Simulation summary

compound, system, theory, remark, Bader charge of the Hf atom [e], total Bader charge of the ligands [e], outward displacement of the Hf atom [Å], length of the Hf atom's shortest bond to the surface [Å], number of the Hf atom's remaining bonds to the surface
"fluorinated monoclinic HfO2(-111), with 18.3 F per nm²", "top Hf atom (originally bonded to 6 F; already out on the surface, 6.3 Å from its lattice site) carrying 4 H (the surface has 4 F fewer), in a rebuilt form of the surface, 1.31 nm² cell", r2SCAN+rVV10, "the surface has many rebuilt forms, and lower ones may exist; the surface is metastable, as it has a lower form", 2.42, -2.07, -1.26, 2.11, 2